[M08-SO] Mg2CdZnTe4 (No. 121), +2% (001) biaxial strain: theoretical minimum direct band gap = 3.451 eV
[HSE06 hybrid DFT] silicon disulfide (No. 20): theoretical minimum direct band gap = 3.772 eV
[r2SCAN+D4] CFC-13 (No. 36), external pressure of 2 GPa: theoretical minimum direct band gap = 7.497 eV
[AM05] BaLi4Sb2 (No. 166): theoretical minimum direct band gap = 1.126 eV
[HSE06 hybrid DFT] Na2CdGeS4 (No. 121): theoretical minimum direct band gap = 3.038 eV, harmonic average of the effective mass of holes over crystal directions = 1.417 m_0
[PBE0] PbGe2Cl6 (C2/m), -3% uniaxial strain along [100], other dimensions held: theoretical minimum direct band gap = 4.432 eV
[BEEF-vdW] foordite tin niobate, under uniaxial strain of -3.6% in the [100] direction, other dimensions fixed: theoretical minimum direct band gap = 1.724 eV
[DSH] C16H20S2 (No. 2), external pressure of 2 GPa: theoretical minimum direct band gap = 4.317 eV
[GW (G0W0 from r2SCAN)] C2I4O2Pt2 (No. 15): theoretical minimum direct band gap = 3.384 eV
[HSEsol] Mg3HgSe4 (No. 25): theoretical minimum direct band gap = 2.163 eV
[HSE06 hybrid DFT] SnPb3STe3 (No. 156): theoretical minimum direct band gap = 1.012 eV
[GW (G0W0 from r2SCAN)] PbZnTe2 (No. 160), -1% (0001) biaxial strain: theoretical minimum direct band gap = 1.495 eV